Calculated properties

Calculations on ordered Mg0.5Zn0.5O [I-42d] (+1.5% biaxial (001) strain at constant perpendicular cell length) with PBEsol yield a mean nearest-neighbor separation of 1.992 Å, a minimum distance from O to its nearest neighbors of 1.989 Å and a distance from O to its farthest first-shell neighbor of 2.000 Å.
With r2SCAN, we obtain for corundum-type V2O3 [R-3c] (+3% uniaxial strain along [11-20], other dimensions held) a mean nearest-neighbor separation of 1.977 Å, a minimum distance from O to its nearest neighbors of 1.972 Å and a distance from O to its farthest first-shell neighbor of 2.099 Å.
Calculations on cubic perovskite RbTaO3 (keeping the KTaO3 lattice) with HSE06 yield a mean nearest-neighbor separation of 2.158 Å and an average Rb-site bond length (12 nearest neighbors) of 2.819 Å.
Calculations on Pd8AuGe2 [C2/m] (+3% biaxial (001) strain at constant perpendicular cell length) with r2SCAN yield a mean nearest-neighbor separation of 2.508 Å, a minimum distance from Ge to its nearest neighbors of 2.434 Å and a distance from Ge to its farthest first-shell neighbor of 2.751 Å.
With r2SCAN+D3(BJ), we obtain for α-SnO [P4/nmm] (under +3.6% shear between [001] and [110]) a mean nearest-neighbor separation of 2.215 Å, a minimum distance from O to its nearest neighbors of 2.215 Å and a distance from O to its farthest first-shell neighbor of 2.218 Å.
With r2SCAN, we obtain for ordered TiSi0.6Ge0.4 [Cm] (keeping the Sn5Si3Ge2 lattice) a mean nearest-neighbor separation of 2.529 Å and an average Ti-site bond length (4 nearest neighbors) of 2.640 Å.
Calculations on TaW2Ga [Ama2] (keeping the TaW2Sn lattice) with r2SCAN yield a mean nearest-neighbor separation of 2.656 Å and an average Ga-site bond length (12 nearest neighbors) of 2.889 Å.
With r2SCAN, we obtain for Zr4P3O [Cmmm] (under +1.2% shear between [001] and [010]) a mean nearest-neighbor separation of 2.501 Å, a minimum distance from O to its nearest neighbors of 2.408 Å and a distance from O to its farthest first-shell neighbor of 2.510 Å.
Calculations on Zn6S3Se2Te [R3m] (under +4.5% shear between [0001] and [1-100]) with HSE06 yield a mean nearest-neighbor separation of 2.399 Å, a minimum distance from Zn to its nearest neighbors of 2.333 Å and a distance from Zn to its farthest first-shell neighbor of 2.657 Å.
With r2SCAN, we obtain for Mo4RhPt [F-43m] a mean nearest-neighbor separation of 2.701 Å, a cell parameter a of 7.230 Å and an average Mo-site bond length (6 nearest neighbors) of 2.556 Å.
With r2SCAN, we obtain for Zr2Mo2CN3 [Imm2] (+1% axial strain along [010] at fixed cross-section) a mean nearest-neighbor separation of 2.198 Å, a minimum distance from C to its nearest neighbors of 2.124 Å and a distance from C to its farthest first-shell neighbor of 2.356 Å.
Calculations on MnCu3Fe6Al6 [C2] (+1% biaxial (010) strain at constant perpendicular cell length) with PBEsol yield a mean nearest-neighbor separation of 2.425 Å, a minimum distance from Cu to its nearest neighbors of 2.452 Å and a distance from Cu to its farthest first-shell neighbor of 3.057 Å.
Calculations on In4Se3 [Pnnm] (+3.6% shear strain between [010] and [001]) with HSE06 yield a mean nearest-neighbor separation of 2.713 Å, a minimum distance from In to its nearest neighbors of 2.637 Å and a distance from In to its farthest first-shell neighbor of 3.575 Å.
Calculations on AuSbO2 [R-3m] (-3% biaxial strain in the (0001) plane, other dimensions held) with r2SCAN (remark: doubtful) yield a mean nearest-neighbor separation of 2.071 Å.
With r2SCAN, we obtain for W2C [P-31m] (+1.6% uniaxial strain along [0001], other dimensions held) a mean nearest-neighbor separation of 2.113 Å, a minimum distance from W to its nearest neighbors of 2.108 Å and a distance from W to its farthest first-shell neighbor of 2.130 Å.
With r2SCAN, we obtain for Cd4ZnGaN2 [P-6m2] (keeping the Co4ZnGaN2 lattice) a mean nearest-neighbor separation of 2.135 Å and an average Cd-site bond length (3 nearest neighbors) of 2.060 Å.
With r2SCAN, we obtain for W5Te8 [C2/m] (keeping the Cr5Te8 lattice) a mean nearest-neighbor separation of 2.676 Å and a first-shell ⟨d⟩ at the W site of 2.852 Å.
Calculations on SmCoGe [P4/nmm] (keeping the SmCoSi lattice) with PBEsol yield a mean nearest-neighbor separation of 2.537 Å and an average Ge-site bond length (4 nearest neighbors) of 2.329 Å.
With HSE06, we obtain for Cu3TaS3Te [R3m] (+2% axial strain along [1-100] at fixed cross-section) a mean nearest-neighbor separation of 2.357 Å and a minimum distance from Te to its nearest neighbors of 2.632 Å.
With HSE06, we obtain for InAl5As3P3 [P3m1] (-2.25% uniaxial strain along [11-20], other dimensions held) a mean nearest-neighbor separation of 2.396 Å, a minimum distance from In to its nearest neighbors of 2.527 Å and a distance from In to its farthest first-shell neighbor of 2.607 Å.
With r2SCAN, we obtain for Mo5Pd [Cmmm] (keeping the Nb5Pd lattice) a mean nearest-neighbor separation of 2.777 Å and a first-shell ⟨d⟩ at the Mo site of 2.987 Å.
Calculations on orthorhombic Bi2Se3 (+1.5% biaxial (001) strain at constant perpendicular cell length) with r2SCAN yield a mean nearest-neighbor separation of 2.768 Å, a minimum distance from Se to its nearest neighbors of 2.707 Å and a distance from Se to its farthest first-shell neighbor of 3.247 Å.
Calculations on PdTe [Fm-3m] (+1.5% biaxial (001) strain at constant perpendicular cell length) with r2SCAN yield a mean nearest-neighbor separation of 2.785 Å, a minimum distance from Pd to its nearest neighbors of 2.785 Å and a distance from Pd to its farthest first-shell neighbor of 2.827 Å.
With r2SCAN+rVV10, we obtain for CoTeBr [P3m1] (keeping the RhTeBr lattice) a mean nearest-neighbor separation of 2.549 Å and an average Co-site bond length (6 nearest neighbors) of 2.550 Å.